Compound	Symmetry	Case	Method	Computed E_gap [eV]
CS2	#136	P = 2 GPa	DD-r2SCANH	3.90